* Heusler SnTiRu2, using the Ru2FeSn cell parameters: DFT-r2SCAN Hill-averaged shear modulus G_H 134.1 GPa, Young's modulus E in the Hill approximation 344.5 GPa, elastic constant C11 446.0 GPa, elastic constant C12 177.1 GPa, elastic constant C44 133.8 GPa, Poisson's ratio from the Hill-averaged bulk and shear moduli 0.285
* orthorhombic Sn8ZnFe in C222: PET-OMat-S (machine-learned potential) Hill-averaged shear modulus G_H 19.83 GPa, Young's modulus E in the Hill approximation 52.52 GPa
* monoclinic Ti3PtGeSi3 in Pm: PET-OMat-S (machine-learned potential) Hill-averaged shear modulus G_H 49.89 GPa, Young's modulus E in the Hill approximation 131.9 GPa
* RuVO4 in P-421m: SevenNet-l3i5 (machine-learned potential) (remark: doubtful: it relaxed to a cell whose proportions differ from the given one's by over 8%) Hill-averaged shear modulus G_H 68.46 GPa, Young's modulus E in the Hill approximation 185.1 GPa, elastic constant C11 251.9 GPa, elastic constant C12 187.3 GPa, elastic constant C13 172.4 GPa, elastic constant C33 314.2 GPa